indium interstitial close to the amorphous HfO2/amorphous InGaZn4O7 interface, 0.4 Å into the amorphous HfO2 from interface 1, bonded to 4 O at charge +3, bonded to 3 O at charge +1 by HSE06 (remark: one site in one model; shallow levels aren't counted; includes a wider rearrangement of the stack; its depth differs with its charge) → stable defect charge from VBM to CBM of amorphous InGaZn4O7 3 e